Calculated properties

compound & space group & method & Voigt–Reuss–Hill shear modulus [GPa] & Young's modulus E in the Hill approximation [GPa] & isotropic Poisson ratio (VRH) & aggregate compressional wave velocity VP [km/s] & polycrystalline transverse sound velocity [km/s] & Debye temperature from elastic constants [K] \\
\hline
In2AlAs3 & P-3m1 & PET-OMAD-S (machine-learned potential) & 28.27 & 74.61 & 0.320 & 4.105 & 2.114 & 255.2 \\